Simulation summary

compound & functional & log10 of the forward rate constant in s⁻¹ at 200 °C, per site at unit coverages & log10 of the forward rate constant in s⁻¹ at 300 °C, per site at unit coverages & log10 of the forward rate constant in s⁻¹ at 400 °C, per site at unit coverages & 300 °C reverse rate constant per site at unit coverages, log10(k/s⁻¹) \\
\hline
CH2CHCH2* + O* → CH2CHCH* + OH* on Mo(110) & harmonic transition-state theory on RPBE//rev-vdW-DF2 & -0.9 & 1.6 & 3.3 & 8.2 \\